Calculated properties

At the r2SCAN ΔSCF on r2SCAN+rVV10 geometries level, a surface Co atom (bonded to 9 Co, and to F of the adsorbate; 0.1 Å above the adsorbate-free surface's top heavy atom; one of 5 alike) beside the adsorbed product of the step MoF6 → MoF5* + F* on clean Co(0001) (surface concentration Γ = 1.19 nm⁻²) (remark: its lab check passed, but had no case like this; its calibration, in a metal, may not carry over; the product may have lower forms; about the mean of a spin-split line) shows a Co 2p3/2 core-level binding energy (CLBE, Fermi-level reference, aligned to one measured peak) of 778.36 eV. According to r2SCAN ΔSCF on r2SCAN+rVV10 geometries, a surface Co atom (bonded to 7 Si, and to O of the adsorbate; 0.5 Å below the adsorbate-free surface's top heavy atom) beside intact adsorbed OH on (111)-oriented CoSi2 with a bare surface ending in the atomic planes Si, Co, Si (surface concentration Γ = 0.91 nm⁻²) (remark: its lab check passed, but had no case like this; its calibration, in a metal, may not carry over) has a Co 2p3/2 core-level binding energy (CLBE, Fermi-level reference, aligned to one measured peak) of 778.20 eV.